Q: What does PBEsol give for a neutral missing sulfur atom (site 3 of 3) in Ba₆S₅Te (C2/m) (36-atom simulation cell, with respect to the elemental phases) (remark: doubtful)?
A: The E_form is 4.32 eV.

Q: What does HSE06 give for tungsten at the titanium position in Ti₆N (C2/m) (1-in-24 replacement) (remark: doubtful: it includes the strain energy of another functional's geometry)?
A: The ΔE_sub is 0.91 eV.